LaCo2Ge (R-3m), neutral La vacancy, 32-atom cell by LDA → density of states within about 0.4 eV of the Fermi level 1.051 states/eV per atom
gold dioxide, slab cut parallel to the (001) plane, about 7 Å thick, with Sb for the outermost Au by PBE+D3(BJ) (remark: doubtful) → work function 6.0 eV
ordered Zr₀.₅Ti₀.₅O₂ (Pmma, #51), (100) surface plane, 9.7 Å film by LDA → electron affinity 4.6 eV
Ni3Fe (Pmmn), (100) surface, 8.0 Å film by SevenNet-l3i5 (machine-learned potential) → surface energy 2.0 J/m2
InGaTe2 (R-3m), (11-20) surface, 8.5 Å film by r2SCAN → work function 4.7 eV
PbAs₂O₆ (P3̄1m, #162) by MS2 (remark: doubtful: it includes the strain energy of another functional's geometry) → formation energy -1.3 eV/atom
Ni4Al3Sn (Im-3m), neutral Sn vacancy, 32-atom cell by PBEsol → density of states within about 0.4 eV of the Fermi level 0.462 states/eV per atom
Pb₃Sn₂Se₂Te₃ (C2, #5) by PBE → computed band gap 0.0 eV
CdSnSiGeO₇ (P1, #1) by HSE03 (remark: doubtful: it includes the strain energy of another functional's geometry) → energy of mixing from CdSnGe2O7 and CdSnSi2O7 in the C2 structure 1.565 meV/atom
Pb₃SeTe₂ (Immm, #71) by PET-OMAD-S (machine-learned potential) → volume 32 Å³/atom
MnCoPtNi (Pmm2), (110) surface, 8.5 Å film by LDA (remark: doubtful: it includes the strain energy of another functional's geometry) → surface energy 2.6 J/m2
Mn₂ZnAl (P4/mmm, #123) by PBE → magnetic moment 1.3 μB/atom